DFT results

r²SCAN run on Mg₂Hg₃SeSTe₃ (C222₁), in the unit cell of Mg₂Cd₃SeSTe₃ finished: electron effective mass = 0.09 m_e
PBEsol run on Lu6TeO12 (R-3) finished: electron effective mass = 0.63 m_e
r²SCAN run on Cd₅ZnS₂Te₄ (Cm), -1.5% (001) biaxial strain finished: electron effective mass = 0.11 m_e
LDA run on cesium hydride (Pm3̄m) finished: electron effective mass = 0.35 m_e
r²SCAN run on barium thioaluminate (I422) finished: electron effective mass = 0.64 m_e
HLE17 run on PbSrAsSbO₆ (F4̄3m) finished: electron effective mass = 0.27 m_e
r²SCAN+rVV10 run on Sr2YBiO2Te3 (Cm) finished: electron effective mass = 0.71 m_e
r²SCAN-L run on Au2HgSiSSe3 (Cm) finished: electron effective mass = 0.41 m_e